We ran DFT (r2SCAN) on barium strontium calcium selenide (Ba2SrCaSe4) (P2/m, No. 10) and found that its a is 7.804 Å, its cell parameter along the b axis is 4.507 Å and its length of lattice vector c is 7.828 Å.